Simulation summary

Nb3 S8 Se1 (C2/m) was studied in r2SCAN+D3(BJ) (remark: without LO-TO splitting), where its highest Γ-point phonon frequency equals 375 cm^-1.
Within vdW-DF2, KInC2O6 (R-3) (remark: doubtful) is found to have a harmonic mean of the directional hole effective masses of 4.209 m_e.
Within r2SCANh, Sn5C4Ge (I-4) is found to have a calculated minimum direct energy gap of 1.018 eV.
Within rVV10, In1 La1 Se2 (R3m) is found to have a calculated band gap of 1.20 eV.
RuB (Immm) was studied in PET-OMAD-S (machine-learned potential), where its atomic volume equals 10.1 Å3/atom.
Within r2SCAN, Cu1 Rb5 Sb2 (R-3m) is found to have a wavenumber of the lowest-lying optical phonon at the Brillouin zone centre (negative if imaginary) of 32.94 cm^-1.
Within PBEsol, Pt1 Ta2 W1 (P4/mmm) is found to have a density of states N(E) averaged over approximately EF ± 0.2 eV of 0.792 states/eV per atom, an average band velocity magnitude at EF of 3.954 10⁵ m/s, a modulus of rigidity (Hill average) of 86.22 GPa, a VRH Young's modulus of 233.4 GPa, a C11 of 381.4 GPa and a C12 of 170.6 GPa.
Within PET-OMat-S (machine-learned potential), As1 Ba1 Cu1 (P-6m2) is found to have an atomic volume of 25.6 Å3/atom.
Kr (Pm-3n) (at 6 GPa) was studied in CHGNet 0.3.0+D3(BJ) (machine-learned potential) (remark: without LO-TO splitting), where its highest Γ-point phonon frequency equals 127 cm^-1.
Within TPSS, Br1 H2 I3 Tl2 (Fmm2) is found to have an atomic volume of 34.0 Å3/atom.
TaV3C2N2 (P3m1) was studied in PBEsol, where its wavenumber of the lowest-lying optical phonon at the Brillouin zone centre (negative if imaginary) equals 130.7 cm^-1, its ab-plane electron-phonon resistivity at 300 K equals 58.17 μΩ-cm, its ρc (phonon-limited, 300 K) equals 107.1 μΩ-cm, its dimensionless electron–phonon coupling λel-ph equals 0.721 and its electron mean free path at 300 K equals 1.808 nm.
Al1 As3 In2 (Imm2) (on the lattice of In2AlP3) was studied in HSE06, where its calculated minimum direct energy gap equals 1.770 eV.
LaZn3 (Pmmn) (on the lattice of LaAl3) was studied in HSE12s, where its density of states N(E) averaged over approximately EF ± 0.2 eV equals 0.738 states/eV per atom.
Within LDA, Mn2Ge (P63/mmc) (+1.5% shear strain between [0001] and [11-20]) is found to have a calculated band gap of 0.00 eV.
KBaYWO6 (F-43m) was studied in PBEsol (remark: without LO-TO splitting), where its highest Γ-point phonon frequency equals 861 cm^-1.
Ga2 Pt1 Rh3 (P2/m) was studied in MACE-MPA-0 (machine-learned potential), where its modulus of rigidity (Hill average) equals 72.74 GPa, its VRH Young's modulus equals 195.3 GPa, its Poisson's ratio νH in the Hill approximation equals 0.342, its polycrystalline longitudinal sound velocity equals 4.945 km s⁻¹, its transverse sound velocity vt of the polycrystalline aggregate equals 2.421 km s⁻¹ and its Debye temperature from elastic constants equals 333.2 K.